monoclinic Li2MgGeS2Se2 (C2, No. 5) by DD-PBE0 → calculated bandgap 3.69 eV
Rb3Cr3Se2S4 (P1) by MACE-MPA-0 (machine-learned potential) → E_form -0.84 eV per atom
hexagonal AgCuGa (P-6m2, No. 187) by r²SCAN+D3(BJ) → mean atomic volume 14.5 Å^3/atom
rhombohedral CdZnGa4O8 (R3m, No. 160) by HSE06 → calculated bandgap 2.70 eV